Calculated properties

## TlPO₃ (#14), (001) facet, film thickness 12.1 Å
r²SCAN results
theoretical VBM–CBM gap: 4.6 eV

## SiGe₃O₈ (#81)
RS-DDH results
theoretical VBM–CBM gap: 8.3 eV